DFT results

MACE-MPA-0+D3(BJ) (machine-learned potential) predicts that an ultrathin sheet of WSeTe (bilayer, one layer rotated by 180°, Se at the hollow site) has an adhesion energy between the two layers of 0.602 J/m^2.

MACE-MPA-0 (machine-learned potential) predicts that SrSeS in Cmmm (1:1 superlattice) has a formation energy of -1.28 eV/atom.

GGA-PBE gives RuIr in P4/nmm (2:2 superlattice) a mean atomic volume of 14.1 A^3/atom.

PET-OMat-S (machine-learned potential) gives EuSrAg2As2 in P-3m1 a second-order elastic constant C44 of 26.21 GPa, a Poisson's ratio (Voigt–Reuss–Hill average) of 0.262, an aggregate compressional wave velocity V_P of 3.614 km s⁻¹, a transverse acoustic velocity v_T in polycrystalline form of 2.053 km s⁻¹ and a Θ_D (elastic) of 233.0 K.

GGA-PBEsol predicts that PdAuCu2Sn4 in Pmm2 (2 + 2 superlattice) has a formation energy of -0.22 eV/atom.

GGA-PBE gives ZrTiNbN3 in P3m1 a density of states within about 0.4 eV of the Fermi energy of 0.394 states/eV per atom.

HSE gives an ultrathin sheet of molybdenum ditelluride (parallel-stacked bilayer with Te in the hollow position) (remark: doubtful) an ionization energy of 5.16 eV.

GGA-PBE predicts that WHfO4 in Cmmm has a mean atomic volume of 12.2 A^3/atom.

GGA-PBEsol gives Pb4TeSSe2 in P4mm (1 + 1 superlattice) an electron band mass of 0.26 mₑ.

r2SCAN+D4 gives CuAgIn2S4 in P-4m2 (1:1 superlattice) (remark: doubtful: it includes the strain energy of another functional's geometry) a formation energy of -0.64 eV/atom.

PET-OMat-S (machine-learned potential) gives Pb2Sn2S2TeSe in Pm (3:3 superlattice) a mean atomic volume of 28.9 A^3/atom.

HSE gives a sheet of SnS2 a calculated energy band gap of 2.40 eV.